r2SCAN predicts that Ni2Ca3As3 (No. 63) has an optical reflectivity R at 450 nm of 30 %, an optical reflectivity R at 550 nm of 30 %, an optical reflectivity R at 633 nm of 31 % and an optical reflectivity R at 650 nm of 34 %.